Calculated properties

## Y2Se3, 2D form
SevenNet-l3i5 (machine-learned potential) results
enthalpy of formation: -1.83 eV/atom